We ran DFT-PBEsol on the neutral palladium vacancy (V(Pd)) (site 4 of 4) in Pd9 Ta1 Zn2 (P4/mmm, #123) (48-atom host supercell, chemical potentials taken from the elemental phases) and found that its energy of formation is 2.0 eV. We ran PET-MAD-S 1.6 (machine-learned potential) on Sr3Ca3Sn2Si (P-62c) and found that its GH is 20.70 GPa, its polycrystalline Young's modulus (Hill) is 51.10 GPa, its max. Γ phonon freq. (computed cell) is 222.5 cm⁻¹, its ΔE_mix vs. P6̄2m SrCaSn and P6̄2m SrCaSi is 7.061 meV atom⁻¹, its VRH Poisson's ratio is 0.234 and its longitudinal wave speed cL in a polycrystal is 4.085 km/s. When Hf2 In1 Pt2 Sb1 (I4̄2d, #122) is calculated with PET-OMat-S+D3(BJ) (machine-learned potential), the bulk modulus B is 149 GPa. We ran DFT-PBEsol on the (100) surface of Cd1 Hg2 S3 (Imm2, #44) (4.1 Å slab) and found that its theoretical direct band gap is 1.449 eV. We ran DFT-r2SCAN on a film with its surfaces parallel to the (101̄0) planes of C1 Hf1 Nb1 Sn1 (approx. thickness 8 Å, Al instead of the outermost Sn) and found that its density of electronic states g(E) within roughly 0.2 eV on either side of the Fermi level is 0.709 states/eV per atom. We ran PET-MAD-S 1.6 (machine-learned potential) on Al substituting for Cd in ilmenite CdSnO3 (R-3) (1 in 8) and found that its energy of substitution is -3.2 eV. When selenium substituting for tellurium (Se(Te)) (6-fold site) in Nb3 Te4 (P6₃/m, #176) (on 1 of 16 sublattice sites) is calculated with DFT-r2SCAN, the density of electronic states g(E) within roughly 0.4 eV on either side of the Fermi level is 0.399 states/eV per atom. We ran DFT-HSE06 on the (100) surface of Ag2 Al2 Ba1 (P4/nmm, #129) (6.9 Å slab) and found that its WF is 3.1 eV. We ran HISS on Al6 Co1 Ge2 (P31m, #157) and found that its density of electronic states g(E) within roughly 0.4 eV on either side of the Fermi level is 0.199 states/eV per atom. We ran AM05+U on Ca1 O8 Ti4 (R3̄m, #166) and found that its density of electronic states g(E) within roughly 0.4 eV on either side of the Fermi level is 0.434 states/eV per atom. We ran vdW-DF2 on bismuth substituting for niobium (Bi(Nb)) (site 1 of 2) in Hf2 Nb2 S10 Zr1 (P3m1, #156) (on 1 of 6 sublattice sites) (remark: doubtful: it includes the strain energy of another functional's geometry) and found that its energy of substitution is 2.6 eV. We ran WC on a neutral arsenic-on-indium antisite (As(In)) (site 3 of 3) in Al1 As8 In7 (I4̄m2, #119) (32-atom host supercell, chemical potentials taken from the elemental phases) (remark: doubtful: it includes the strain energy of another functional's geometry) and found that its energy of formation is 1.6 eV.